Computed values

Within DFT-PBEsol, Ag2HgGeS2Te2 (space group C2) (-4.5% uniaxial strain along [010]) is found to have a lowest zone-centre optic mode frequency (negative when imaginary) of 23.77 1/cm.
Mg$_{2}$TaIn intermetallic (space group P4/mmm) was studied in DFT-PBEsol (remark: without LO-TO splitting), where its highest optical phonon frequency at Γ equals 303 1/cm.
Within DFT (LDA), SrMg$_{2}$H$_{6}$ (strontium magnesium hydride) (space group P-31m) (-2.25% biaxial strain in the (11-20) plane, other dimensions held) is found to have a computed band gap of 2.4 eV.
Within DFT-PBEsol, LaPdNiZn intermetallic (space group R3m) is found to have a Debye temperature from elastic wave velocities of 249.9 K.
Within hybrid DFT (HSE06), HfTiO4 (space group Pmn21) is found to have a computed band gap of 4.1 eV. In the lab, HfTiO4 (orthorhombic, Pbcn) shows an optical gap of 3.42 eV (nanostructure, nanocrystalline sputtered film, allowed indirect transition, optical transmission).
Within r²SCAN+rVV10, SnSb3 (space group R-3m) is found to have a density of states within about 0.2 eV of the Fermi energy of 0.294 states/eV per atom.
Within DFT (LDA), TaHf$_{2}$Se$_{3}$Te$_{3}$ (space group P3m1) (-4.5% biaxial strain in the (0001) plane, other dimensions held) (remark: doubtful) is found to have a density of states within about 0.2 eV of the Fermi energy of 0.474 states/eV per atom.
MgMnCr4Se8 (space group F-43m) was studied in DFT (r2SCAN) (remark: without LO-TO splitting), where its highest optical phonon frequency at Γ equals 296 1/cm.
NiPdAg2O4 (space group P2/m) (+1% biaxial strain in the (001) plane) was studied in DFT (r2SCAN), where its longest Ag–neighbour distance in the first coordination sphere equals 2.162 Å and its lattice strain Δd/d$_{0}$ of the (001) planes equals -1.023 %.
LaIrGe$_{2}$Sn (space group I4mm) was studied in DFT (LDA), where its volume per atom equals 21 A^3/atom.
Within DFT (r2SCAN), CoFBr (space group P2$_{1}$/m) is found to have a total magnetic moment per atom of 1.0 μB per atom.
ZrS$_{2}$ (zirconium sulfide) (space group R-3m) was studied in r²SCAN+D3(BJ), where its lowest zone-centre optic mode frequency (negative when imaginary) equals 20.91 1/cm.